Computed values

Compound	Symmetry	Method	HSE06 direct–fundamental gap difference including SOC [eV]	Spin–orbit lowering of the HSE06 gap Eg [eV]
Cu2SiTe3	Cc, monoclinic	HSE06 with spin-orbit coupling	0.13	0.20
K3InSb2	Ibam, orthorhombic	HSE06 with spin-orbit coupling	0.00	0.20
Bi4Te3S3	R-3m	HSE06 with spin-orbit coupling	0.00	0.78
HgZn3Te4	Pmn2_1, orthorhombic	HSE06 with spin-orbit coupling	0.00	0.29
Ag2Ga2TeSe3	C2	HSE06 with spin-orbit coupling	0.00	0.11
Ca5Ge3O11	P-1	HSE06 with spin-orbit coupling	0.00	0.00
triclinic CaGe2O5	-	HSE06 with spin-orbit coupling	0.03	0.00
GaAs	-	HSE06 with spin-orbit coupling	0.00	0.12